First-principles data

rev-vdW-DF2 run on the reaction Ta(HN(CH3)2)(N(CH3)2)2N* → Ta(N(CH3)2)2N* + HN(CH3)2* on N-terminated ε-TaN(10-11) finished: d(Ta–N) at the transition state for the bond being cleaved = 4.09 angstrom, absolute value of the transition-state imaginary frequency, frozen slab = 81 cm^-1, net adsorbate charge at the transition state from Bader analysis = -0.29 e, ZPVE correction to the forward barrier height = -0.06 eV